Simulation summary

Q: What does LAK + Boltzmann transport with a constant mean free path give for LiIrSn4 (space group I4/mcm) (r2SCAN structure) (remark: the same calculation in r2SCAN missed its lab check; the mean Hall coefficient's sign depends on the scattering that is assumed; so anisotropic that a polycrystal's value can lie far from the mean)?
A: The initial slope dρ_H/dB of the ordinary Hall resistivity for B ∥ a at 295 K (negative if electron-like) is -9.15 ×10⁻¹⁰ m³/C, the initial slope dρ_H/dB of the ordinary Hall resistivity at 295 K for B ∥ c (negative if electron-like) is -30.7 ×10⁻¹⁰ m³/C and the ordinary Hall coefficient R_0 in the weak-field limit at 295 K, averaged over directions (negative for electron-like carriers) is -16.3 ×10⁻¹⁰ m³/C.

Q: What does rev-vdW-DF2 give for CCHCH2CC/Ru(0001)?
A: The shortest C–Ru bond length between adsorbate and surface is 1.95 Å, the maximum C-C bond length within the adsorbate is 1.53 Å and the d_max(C-H) within the adsorbate is 1.11 Å.

Q: What does optB88-vdW//rev-vdW-DF2 give for Mo(111): cyclo[C(CH2CH3)CHCH(O)CHCHCH]* → cyclo[C(CHCH3)CHCH(O)CHCHCH]* + H* (remark: not checked against measurements)?
A: The surface reaction energy ΔE, each adsorbate in its own cell is -0.47 eV.

Q: What does PBE0-D3(BJ)//ωB97X-D3(BJ) give for the reactant complex of the gas-phase silylation CuCl + Si2H6 → Cu(SiH3) + SiH3Cl (singlet) (remark: not checked against measurements)?
A: The relative enthalpy at 298 K (vs. separated reactants) is -112.9 kJ mol⁻¹.